Computed values

[LAK on r2SCAN geometries] Si-site-doped SiGe (F-43m) with 3.7×10²⁰ Mn atoms per cm³ (1.56% of that sublattice), chemically ordered alloy, periodic neutral impurities, r2SCAN lattice of the undoped host, spin-orbit coupling neglected (remark: not checked against measurements): CB group velocity divided by that of the pristine host, corrected for supercell folding and taken at the level one electron per impurity atom would reach = 0.98, spectral weight retained by the unfolded CB at the energy that one electron per dopant would fill it to = 94 %, site-projected CB weight on Mn (at the filling level for 1 electron/dopant) = 5.8 %, host CB weight on the substitution site before doping (at EF for one electron per dopant) = 0.7 %
[HSE06 on r2SCAN geometries] hexagonal InN (P63mc) in which S substitutes for 2.78% of the N (dopant concentration 8.9×10²⁰ cm⁻³), neutral dopants arranged periodically, fixed undoped r2SCAN cell, without spin-orbit interaction (remark: not checked against measurements): folding-corrected band slope dE/dk at the Fermi surface relative to the undoped band's = 1.01, Fermi-surface spectral weight of the unfolded band = 98 %, S contribution to the band at the Fermi level = 1.0 %, band weight on replaced host atom (undoped, at FS) = 1.7 %